{"compound": "silicon", "system": "complex of C on a lattice site and a H interstitial, charge +1, C3v symmetry, local vibrational mode: the 4th highest of 4", "method": "r2SCAN", "fraction of the mode's kinetic energy localized on the defect's C atom": 0.46, "largest single-atom fractional contribution to the mode kinetic energy among the 3 Si neighbors 1.99 Å away from the C of the defect": 0.12, "fraction of the mode's kinetic energy on a Si atom 1.99 Å from the defect's C atom (2nd largest fraction among 3 such atoms)": 0.11, "kinetic energy fraction of the mode localised on the 3rd largest contributor of the 3 Si neighbours at 1.99 Å from the defect C": 0.11, "fraction of the mode's kinetic energy localized on the defect's H atom": 0.04, "angle of the mode eigenvector to a ⟨111⟩ axis at the defect's carbon atom [deg]": 1}